Calculated properties

[DFT (r2SCAN)] tetragonal HfNi4Al8 (I4/mmm): spectral reflectance R(λ) at 450 nm = 48 %, spectral reflectance R(λ) at 550 nm = 52 %, spectral reflectance R(λ) at 633 nm = 55 %, spectral reflectance R(λ) at 650 nm = 56 %